Q: What does r2SCAN give for diffusion of the Al vacancy along the Σ5 (310)[001] symmetric tilt grain boundary in CsCl-type RuAl (remark: not checked against measurements; not relaxed in its magnetic state)?
A: The defect segregation energy with respect to bulk RuAl (negative = bound) is -1.14 eV.